Computed values

Ba2SrIn2As2P2 (#8); HSE06; mean distance from As to its nearest neighbour: 2.644 Å; mean distance from P to its nearest neighbour: 2.574 Å